Computed values

Tl_Al in Fe2Al3Si (space group Fd-3m) (1 in 12) was studied in DFT (PBEsol), where its electronic density of states near the Fermi level (within about 0.4 eV) equals 0.606 states/eV per atom. Within HSE06 hybrid DFT, Ba2Pd4AuGe3 (space group P-4m2) is found to have an electronic density of states near the Fermi level (within about 0.4 eV) of 0.442 states/eV per atom.